Formula, System, Functional, Remark, Result
non-polar orthorhombic (Pbcn) HfO2 with La on 3.12% of the cation sites and Ta on 3.12% of the cation sites, "stress-free, one quasi-random Hf30LaTaO64 cell", PBEsol, not checked against measurements, energy relative to the polar orthorhombic Pca2_1 phase 52.5 meV per formula unit
amorphous HfO2 with 6.7 F per nm², "C atom (in C2H3O2; bonded to 2 O and C) of reacted acetic acid (split into C2H3O2 (on Hf) and H (on O)), coverage 0.84 per nm²", r2SCAN ΔSCF on r2SCAN+rVV10 geometries, "its lab check passed, but had no case like this; one small patch, and a learned potential made the glass; the surface is metastable, as it has a lower form; other products may be lower; less sure, as electrons probably drifted into a level that the hole pulls down", "EB(C 1s) (adsorbate-free surface E_vac = 0, calibrated to one experimental line) 294.72 eV"
gas-phase dissociation SnMe3(O2CH) → SnMe3 + O2CH, -, B2GP-PLYP-D3(BJ)//ωB97X-D3(BJ), not checked against measurements, energy required to break the bond at T = 0 K 4.43 eV
gaseous MoClBr4⁻, "triplet, anion of: tetrabromochloromolybdenum", PBE0-D3(BJ)//ωB97X-D3(BJ), "the singlet is spin-contaminated, so the true gap is probably about twice this", ΔE_elec(singlet − triplet) 0.35 eV